Ag6Mo2O7IF3 (space group P3m1, trigonal) by r2SCAN meta-GGA => high-frequency dielectric constant ε∞ (r2SCAN) 4.77